Calculated properties

alpha-alumina (R-3c), Fe replacing Al (Fe_Al), charge +2, spin 3/2, about C3 symmetry | PBEsol on HSE06 geometries | summed spin population Σρ(Al): 0.04 electrons | summed spin population Σρ(Fe): 2.23 electrons | summed spin population Σρ(O): 0.72 electrons